Formula	Symmetry	Case	Method	Remark	Result
Ca2SnBi4	I4/mmm	neutral Ca vacancy, 28-atom cell	r2SCAN+D3(BJ)+SOC	-	average DOS within approximately ±0.4 eV of the Fermi level 0.486 states/eV per atom
WCr4Ga	F-43m	Pb substituting for Ga, 1 in 4	WC	-	average DOS within approximately ±0.4 eV of the Fermi level 0.815 states/eV per atom
Cd4HgO5	C2/m	-	DFT-PBEsol	-	V/N 13 Å^3/atom
tetragonal Mo2PtTi3	P4/mmm	neutral H_i center, 24-atom supercell, elemental reference states	rev-vdW-DF2	doubtful: it includes the strain energy of another functional's geometry	E_form -0.3 eV
tetragonal CsF5K2Pd	P4/mbm	neutral K_Cs center, calculated in a cell of 36 atoms	r2SCAN+D3(BJ)-ATM	-	calculated maximum gap around the Fermi energy 2.807 eV; calculated E_LUMO − E_HOMO 2.807 eV
rhombohedral Rh3SnSr2	R-3m	Bi_Sn center, substituted fraction x = 1/4	rev-vdW-DF2	doubtful: it includes the strain energy of another functional's geometry	substitution energy E_sub 0.6 eV
rhombohedral bismuth	R-3m	Pb_Bi center, substituted fraction x = 1/32	DFT-PBEsol	doubtful	average DOS within approximately ±0.4 eV of the Fermi level 0.319 states/eV per atom
tetragonal AgHfMgZr (110)	P4mm	film 6.7 angstroms in thickness	DFT-PBEsol	-	specific surface energy 1.6 J/m²
monoclinic Ga2SSe2	Cc	neutral V_S center, 30-atom supercell, elemental reference states	PET-OMat-S+D3(BJ) (machine-learned potential)	-	E_form 1.8 eV
orthorhombic CuO3Y	Pnma	Ba_Y center, substituted fraction x = 1/8	DFT (r2SCAN)	-	a-axis lattice constant 6.309 Å; lattice constant b 6.992 Å; lattice constant c 5.286 Å; doped-site bond distance d_avg, averaged over the 8 nearest neighbours 2.642 Å; relative change in volume per atom 3.625 %
tetragonal Ir2Si2Y	P4/nmm	-	vdW-DF	-	average DOS within approximately ±0.4 eV of the Fermi level 0.474 states/eV per atom
orthorhombic BiCa4NSe	Cmcm	neutral H_i center, 28-atom supercell, elemental reference states	hybrid DFT (HSE06)	doubtful: it includes the strain energy of another functional's geometry	E_form 0.9 eV
hexagonal BCaSi	P-6m2	-	DFT (LDA)	-	average DOS within approximately ±0.2 eV of the Fermi level 0.333 states/eV per atom; ⟨vF⟩ 6.049 10⁵ m/s
rhombohedral As2Cs2HgK2	R-3m	neutral V_Cs center, 28-atom supercell, elemental reference states	DFT (r2SCAN)	-	E_form 1.7 eV
rhombohedral Ir4Rh (10-11)	R-3m	film 4.7 angstroms in thickness	DFT (r2SCAN)	-	work function Φ 5.4 eV
cubic In2Ir (110)	Fm-3m	film 6.7 angstroms in thickness	DFT-PBEsol	doubtful	average DOS within approximately ±0.2 eV of the Fermi level 0.495 states/eV per atom